Computed values

Compound	Symmetry	Case	Functional	Result
Hf5As4	P63/mcm	(11-21) surface	DFT (r2SCAN)	surface energy 1.2 J/m²
hexagonal SnNaN	P6_3mc	(10-10) surface plane	r2SCAN+rVV10	ionization energy 3.1 eV